formula	symmetry	system	functional	result
C6H8Al2O4	P-1	at 3 gigapascals	rVV10	cell volume per atom 9 Å^3/atom
CsCu2Rb3Sn2	Pm	-	HSE12s	calculated band gap E_g 0.0 eV
CuRh8	I4/mmm	-	DFT-PBEsol	cell volume per atom 13 Å^3/atom
Cu2LiSc3	P4/mmm	-	DFT (r2SCAN)	calculated band gap E_g 0.0 eV